W3PtSi5 (Imm2) by GGA-PBE => crystallographic density D$_{x}$ 11.52 g cm⁻³, avg. NN distance r$_{NN}$ 2.605 Å, lattice parameter a 3.158 Å, cell length b 9.867 Å, c lattice constant 8.204 Å, ⟨d⟩ from the Pt site to its 10 NNs 2.698 Å
Au$_{2}$Cu$_{2}$InAl (#187) by GGA-PBE => crystallographic density D$_{x}$ 11.32 g cm⁻³, avg. NN distance r$_{NN}$ 2.633 Å, lattice parameter a 4.475 Å, c lattice constant 5.606 Å, first-shell ⟨d⟩ at the Au site 2.732 Å
MgCdAl4O8 (F-43m) by GGA-PBEsol => crystallographic density D$_{x}$ 4.385 g cm⁻³, avg. NN distance r$_{NN}$ 1.945 Å, lattice parameter a 8.264 Å, ⟨d⟩ from the Cd site to its 4 NNs 2.073 Å
MgSnSSe (Pmm2) by GGA-PBE => crystallographic density D$_{x}$ 4.296 g cm⁻³, avg. NN distance r$_{NN}$ 2.665 Å, lattice parameter a 4.115 Å, cell length b 5.587 Å, c lattice constant 4.272 Å, ⟨d⟩ from the Mg site to its 6 NNs 2.951 Å